Computed values

Measurements on Fe3P (I-4) find a saturation moment per atom of 1.44 μB (saturation, extrapolated). When schreibersite (Fe$_{3}$P) is calculated with DFT (PBEsol), the magnetization M is 1.3 μB per atom.

We ran optB88-vdW on Bi1 S1 Sb1 Te2 (R3m) and found that its cell volume per atom is 32 Å^3/atom.

We ran DFT (PBE) on Mo1 Ti1 (Cmmm) ((001) biaxial strain, ε = +1%) and found that its N(E) within ~0.2 eV of E$_{F}$ is 1.168 states/eV per atom, its average electron speed at the Fermi level is 4.482 10⁵ m/s, its E$_{strain}$ is 2.022 meV per atom and its average of the two in-plane principal stresses (tension taken as positive) is 2.367 GPa.

When Co1 Cu2 S4 Sn1 (Fmm2) is calculated with MACE-MPA-0 (machine-learned potential), the ΔH$_{f}$ is -0.3 eV/atom.